Computed values

Calculations on CaMnSn [#129] with r²SCAN+rVV10 yield a formation energy of -0.55 eV per atom.
With HSE06+D3, we obtain for AlInTe2 [#140] a formation energy of -0.43 eV per atom.
With DFT (LDA), we obtain for I2NaTl [#140] a formation energy of -0.87 eV per atom.
Calculations on F3Ga [#221] with DFT (r2SCAN) yield a formation energy of -2.87 eV per atom. Experiment gives F3Ga (R-3c) a formation enthalpy of -1174.9 kJ/mol, or -3.0443 eV/atom (298.15 K).
With DFT (r2SCAN), we obtain for O5V2 [#5] a formation energy of -2.42 eV per atom. When O5V2 (orthorhombic, Pmmn) is measured, the formation enthalpy is -1551 kJ/mol (298 K).
Calculations on IrO6Pr2Sc [#14] with DFT (r2SCAN) yield a formation energy of -2.98 eV per atom.
Calculations on SnI2 [Pmma] with optB86b-vdW yield a formation energy of -0.50 eV per atom. Experimentally, SnI2 (C2/m) has a formation enthalpy of -143.5 kJ/mol (298 K).
Calculations on NaSb2Sn2 [#166] with vdW-DF-cx yield a formation energy of -0.15 eV per atom.